Ni2Ag6In [Immm] | r2SCAN+rVV10 | DOS near EF (about ±0.2 eV) 0.353 states/eV per atom
HfNi2Si2 [I4/mmm, No. 139], uniaxially strained by +1.5% along [100], zero transverse strain | HSE | DOS near EF (about ±0.2 eV) 0.321 states/eV per atom
SrSnZnSb2 [Cmc21] | GGA-PBEsol | DOS near EF (about ±0.2 eV) 0.166 states/eV per atom
Zr3Mn2Pd [P4/mmm, No. 123] | HSE (remark: doubtful: the average over energy may be far from the value at the Fermi level itself, and can even change the other way) | DOS near EF (about ±0.2 eV) 0.198 states/eV per atom
zinc indate (ZnIn2O4), 2D sheet | GGA-PBEsol | DOS near EF (about ±0.2 eV) 0.181 states/eV per atom | average in-plane Young's modulus of the sheet 130.4 N/m
RuNiAl2 [P4/mmm, No. 123], under biaxial strain of +3% in the (100) plane | GGA-PBEsol | DOS near EF (about ±0.2 eV) 0.267 states/eV per atom | average electron speed at the Fermi level 5.619 10⁵ m/s | E_strained − E_unstrained 25.36 meV atom⁻¹ | half-trace of the in-plane stress tensor (compression negative) 10.31 GPa
Ti2Cr2N3 [I4/mmm, No. 139], shear strain of +6.75% between the [110] and [001] directions | DFT-LDA | DOS near EF (about ±0.2 eV) 0.615 states/eV per atom
Hf2Sn [I4/mmm, No. 139], under biaxial strain of +1.5% in the (001) plane | r2SCAN+SOC (remark: doubtful: the average over energy may be far from the value at the Fermi level itself, and can even change the other way) | DOS near EF (about ±0.2 eV) 0.489 states/eV per atom
ScPb2VO6 [P4/mmm, No. 123] | TPSS | DOS near EF (about ±0.2 eV) 0.058 states/eV per atom
SrMoPO2 [P4/mmm] | SOGGA | DOS near EF (about ±0.2 eV) 0.314 states/eV per atom
Mo3Pd [Pm-3n, No. 223], constrained to the Nb3Pd lattice | r²SCAN | DOS near EF (about ±0.2 eV) 1.167 states/eV per atom | Voigt–Reuss–Hill shear modulus 44.11 GPa | aggregate Young's modulus Y (VRH) 120.1 GPa | elastic constant C11 270.7 GPa | elastic constant C12 81.59 GPa | elastic constant C44 24.99 GPa
Rh3Ni [P6_3/mmc, No. 194] | DFT-LDA | DOS near EF (about ±0.2 eV) 1.710 states/eV per atom | spin polarisation near the Fermi level -4.35 % | largest atomic spin magnetic moment 0.792 μB
V3Cr5 [P4/mmm, No. 123], (110) biaxial strain, ε∥ = +2%, ε⊥ = 0 | optB86b-vdW | DOS near EF (about ±0.2 eV) 0.650 states/eV per atom
Sc4Po3Te [Pm-3m, No. 221] | MS2 | DOS near EF (about ±0.2 eV) 0.778 states/eV per atom
FeCoPI, 2D sheet, biaxially strained in plane by +3% | rSCAN | DOS near EF (about ±0.2 eV) 0.714 states/eV per atom
Ge3Se [Cmcm, No. 63] | HISS | DOS near EF (about ±0.2 eV) 0.360 states/eV per atom
BaPtCdGa2 [I-4m2, No. 119], -1.5% [110] uniaxial strain | SCAN | DOS near EF (about ±0.2 eV) 0.604 states/eV per atom
Ca2MgCo2 [Immm, No. 71] | BEEF-vdW | DOS near EF (about ±0.2 eV) 0.879 states/eV per atom | spin polarisation near the Fermi level -45.69 % | largest atomic spin magnetic moment 1.090 μB
SrZrFe4Ge4 [C2/m, No. 12] | SCAN | DOS near EF (about ±0.2 eV) 0.502 states/eV per atom | spin polarisation near the Fermi level -13.70 % | largest atomic spin magnetic moment 2.444 μB
InNi4Ga3 [R-3m, No. 166] | r²SCAN | DOS near EF (about ±0.2 eV) 0.429 states/eV per atom
Sc2MnNi [P4/mmm, No. 123] | HSE | DOS near EF (about ±0.2 eV) 0.511 states/eV per atom | spin polarisation near the Fermi level 7.24 % | largest atomic spin magnetic moment 4.348 μB
CaRhCl6 [R-3, No. 148], shear strain of +2.25% between the [0001] and [11-20] directions | r²SCAN | DOS near EF (about ±0.2 eV) 0.804 states/eV per atom | E_strained − E_unstrained 0.745 meV atom⁻¹ | shear stress 0.447 GPa
Pd5Cu4 [I4/mmm], +1% biaxial strain in the (100) plane | r2SCAN+SOC | DOS near EF (about ±0.2 eV) 0.699 states/eV per atom
Ir4Ni3Ga [I4/mmm, No. 139] | GGA-PBEsol | DOS near EF (about ±0.2 eV) 1.203 states/eV per atom
TiRu5Al4 [P4/mmm] | HSE | DOS near EF (about ±0.2 eV) 0.431 states/eV per atom
BaIrGeO6 [P312] | rSCAN | DOS near EF (about ±0.2 eV) 0.171 states/eV per atom | spin polarisation near the Fermi level 80.86 % | largest atomic spin magnetic moment 1.539 μB
Nb2WSiGe5 [C2] | r²SCAN | DOS near EF (about ±0.2 eV) 0.302 states/eV per atom | Voigt–Reuss–Hill shear modulus 127.6 GPa | aggregate Young's modulus Y (VRH) 306.2 GPa | Poisson's ratio from the Hill-averaged bulk and shear moduli 0.200 | longitudinal wave speed cL in a polycrystal 6.128 km/s | isotropic aggregate VS 3.754 km/s
RuPd5 [C2/m, No. 12], +1.6% [100] uniaxial strain | r²SCAN | DOS near EF (about ±0.2 eV) 1.556 states/eV per atom | E_strained − E_unstrained 2.349 meV atom⁻¹ | uniaxial tensile stress (negative in compression) 3.152 GPa
TaCoIrNi [Pmmm, No. 47] | GGA-PBEsol | DOS near EF (about ±0.2 eV) 0.630 states/eV per atom | average electron speed at the Fermi level 2.814 10⁵ m/s | spin polarisation near the Fermi level -45.29 % | largest atomic spin magnetic moment 0.524 μB | spin-orbit-induced magnetic anisotropy energy (positive for an easy axis) 0.043 meV atom⁻¹ | Ku 0.539 MJ/m³
WGe2 [I4/mmm], +2.4% biaxial strain in the (110) plane, other dimensions held | MS-PBEl | DOS near EF (about ±0.2 eV) 0.309 states/eV per atom | average electron speed at the Fermi level 4.513 10⁵ m/s
TiAlMo5 [Fmm2, No. 42], P = 3 GPa | HSE | DOS near EF (about ±0.2 eV) 0.525 states/eV per atom
TaWIr6 [P-6m2], +2% biaxial strain in the (0001) plane | LAK | DOS near EF (about ±0.2 eV) 0.405 states/eV per atom